Calculated properties

YScZnIn (F-43m) | r2SCAN+rVV10 | volume: 22 A^3/atom
ordered AlSb<sub>0.25</sub>P<sub>0.75</sub> (P-43m) | r2SCAN | volume: 23 A^3/atom